Simulation summary

GGA-PBEsol run on NbSeTe3W, sheet finished: mixing energy relative to isostructural NbWSe4 and NbWTe4 sheets = 12.39 meV per atom